DFT results

## BO adsorbed on Si-terminated C54-TiSi2(111)
r2SCAN+rVV10//rev-vdW-DF2 results
remark: the same calculation in rev-vdW-DF2 missed its lab check
formation energy (against BH3(g), H2O(g) and H2(g)): -1.34 eV

## CHCHC adsorbed on Si-terminated tetragonal WSi2(112)
optB88-vdW//rev-vdW-DF2 results
remark: the same calculation in rev-vdW-DF2 missed its lab check
formation energy (against CH4(g) and H2(g)): 3.04 eV

## Mo(PF3)5 adsorbed on Si-terminated Mo3Si(110)
optB88-vdW//rev-vdW-DF2 results
remark: the same calculation in rev-vdW-DF2 missed its lab check; a ligand is bound by another atom than usual
formation energy (against Mo(s), HF(g), PH3(g) and H2(g)): -11.11 eV

## c-CCHCHCHCHCH/W(110)
rev-vdW-DF2 results
remark: this method missed its lab check
formation energy (against CH4(g) and H2(g)): 4.52 eV

## Hf(cyclo[C(CH2)CHCHCHCH]) adsorbed on Si-terminated HfSi(210) (axes b < c < a)
RPBE//rev-vdW-DF2 results
remark: the same calculation in rev-vdW-DF2 missed its lab check
formation energy (against Hf(s), CH4(g) and H2(g)): 6.69 eV

## ScI2 adsorbed on Al/Sc-terminated Al3Sc(111)
optB88-vdW//rev-vdW-DF2 results
remark: the same calculation in rev-vdW-DF2 missed its lab check
formation energy (against Sc(s), HI(g) and H2(g)): -5.20 eV

## RhCp(CO) adsorbed on Rh(211)
r2SCAN+rVV10//rev-vdW-DF2 results
remark: the same calculation in rev-vdW-DF2 missed its lab check; some starts fell apart, so it may be short-lived; the slab's lower magnetic state isn't used
formation energy (against Rh(s), CH4(g), H2O(g) and H2(g)): 5.03 eV

## interstitial oxygen in amorphous indium gallium zinc oxide (In:Ga:Zn = 1:3:2), at a site where it rests at charge 0 as a peroxide ion, with O bonded to Ga at 1.87 Å, Zn at 2.13 Å, In at 2.46 Å, and O bonded to In at 2.18 Å, In at 2.26 Å, Fermi level at the conduction band minimum, against ½O2
HSE06 results
remark: a learned potential made the glass; not checked against measurements, and a related check on crystals missed; a single hole may be bound too weakly; one site in one model
formation energy (charge -1): -0.06 eV

## F on O's site in amorphous In2O3, at an O site originally bonded to In at 2.17 Å, In at 2.18 Å, In at 2.29 Å, In at 2.37 Å, Fermi level at the conduction band minimum, against ½F2 and ½O2
DD-PBE0 results
remark: a learned potential made the glass; not checked against measurements; one site in one model
formation energy (charge +1): -2.00 eV
formation energy (charge -1): 0.47 eV

## O-site N in amorphous In-Ga mixed oxide ([In]:[Ga] = 1:1), O site, pre-defect bonds to In of 2.05/2.06/2.09 Å, EF = EC, vs. ½N₂ and ½O₂
HSE06 (relaxed in HSE06) results
remark: a learned potential made the glass; not checked against measurements, and a related check on crystals missed; one site in one model
formation energy (charge +1): 4.97 eV
formation energy (charge 0): 4.64 eV
formation energy (charge -1): 4.18 eV

## BN adsorbate on NbSi₂(10-12), Si-terminated
r2SCAN+rVV10//rev-vdW-DF2 results
remark: the same calculation in rev-vdW-DF2 missed its lab check
formation energy (against BH3(g), NH3(g) and H2(g)): -1.39 eV

## CH₂OH_ads on ruthenium (0001)
optB88-vdW//rev-vdW-DF2 results
remark: the same calculation in rev-vdW-DF2 missed its lab check
formation energy (against CH4(g), H2O(g) and H2(g)): 0.83 eV